{"compound": "BaMgPb", "space_group": "P4/nmm, tetragonal", "method": "mTASK", "theoretical band gap [eV]": 0.00}
{"compound": "AgIr4Rh2", "space_group": "Amm2, orthorhombic", "method": "HSE06", "density of states within about 0.4 eV of the Fermi level [states/eV per atom]": 0.842}
{"compound": "GeLa3S2(11-20)", "space_group": "P-3m1, trigonal", "system": "10.6 Å film", "method": "PET-OMat-S (machine-learned potential)", "surface energy [J/m²]": 0.92}
{"compound": "AsFe3(10-10)", "space_group": "P63/mmc, hexagonal", "system": "8.7 Å film", "method": "HSE03", "density of states within about 0.2 eV of the Fermi level [states/eV per atom]": 0.311, "spin polarisation near the Fermi level [%]": -24.73, "largest spin moment on one atom [μB]": 3.073}
{"compound": "GeSSe5Sn2", "space_group": "Cm, monoclinic", "method": "LDA", "energy of mixing from Sn3SSe5 and Ge3SSe5 in the P31m structure [meV/atom]": 12.64}
{"compound": "In3Te4", "space_group": "R-3m, rhombohedral", "system": "Sr_In defect (site 1 of 2), 1 in 12", "method": "SevenNet-0 (machine-learned potential)", "remark": "doubtful: it includes the strain energy of another functional's geometry", "substitution energy [eV]": -2.34}
{"compound": "DyIS", "space_group": "Pmmn, orthorhombic", "system": "2D sheet, 1 layer", "method": "BEEF-vdW", "remark": "not the ground state", "magnetic moment [μB per atom]": 1.67}
{"compound": "Fe3Mn2Ni3Pt2", "space_group": "P4mm, tetragonal", "method": "r²SCAN+rVV10", "remark": "not the ground state", "density of states within about 0.4 eV of the Fermi level [states/eV per atom]": 0.718, "spin polarisation near the Fermi level [%]": -56.44, "largest spin moment on one atom [μB]": 4.070}